Computed values

Formula  Space group  System  Theory  Remark  Result
Ti4AgCu3Al4  Amm2, no. 38  V_Cu⁰ (site 2 of 2), 36-atom cell, from the pure elements  r2SCAN  -  ΔE_f 1.62 eV
NiZn6  Cmcm, no. 63  V_Zn⁰ (next to 2 Ni and 7 Zn), 28-atom cell  r2SCAN+rVV10  -  electronic DOS in a window of about ±0.4 eV centered on the Fermi energy 0.298 states/eV per atom
Ag3SF2  Immm, no. 71  -  PET-MAD-S 1.6 (machine-learned potential)  without LO-TO splitting  highest optical phonon frequency at Γ 267 cm⁻¹
(010) ScHf2Zr3N6 surface  C2/m, no. 12  9.6 Å film  SOGGA  doubtful: it includes the strain energy of another functional's geometry  surface energy per unit area 3.23 J m-2
NbNiSi2  P4/nmm, no. 129  -  SOGGA  -  electronic DOS in a window of about ±0.4 eV centered on the Fermi energy 0.579 states/eV per atom; spin polarization near the Fermi level -3.21 %; largest local magnetic moment (spin contribution) 0.149 Bohr magnetons
(100) Sr6InAl surface  I4/mmm, no. 139  14.3 Å film  r2SCAN  -  surface energy per unit area 0.45 J m-2
Rb2LiVF6  Fm-3m, no. 225  -  LDA  -  spin polarization near the Fermi level 100 %; largest local magnetic moment (spin contribution) 1.807 Bohr magnetons
Fe2Co5Ge  Pbam, no. 55  -  PBEsol  -  ΔH_f -0.08 eV/atom